transition-state theory on HSE06-D3(BJ)//r²SCAN+rVV10 gives phenol adsorbed on methylated amorphous SiO2 (a model of SiOCH), with 2.8 Si-CH3 and 1.4 OH per nm² (1.45 nm² cell, gas at 10 Pa) (remark: not checked against measurements; one patch of a glass that a learned potential made; the slab may have a lower form) a log10(equilibrium coverage) of the molecularly adsorbed species at 250 °C, as a fraction of sites and with reactions neglected of -5.2.